crystal & space group & system & functional & change in volume [%] \\
\hline
ScCuCr$_{2}$S$_{4}$ & P4/mmm, no. 123 & under 5 GPa & r2SCAN & -5.756 \\
CoNi$_{2}$WO$_{6}$ & R3, no. 146 & under 8 GPa & PBE & -4.474 \\